| Crystal | Space group | Method | Long-wavelength refractive index (mean over directions) | Birefringence (extraordinary less ordinary index) |
|---|---|---|---|---|
| tetragonal LiZn2AlO4 | I-42m, no. 121 | GGA-PBEsol | 1.896 | -0.003 |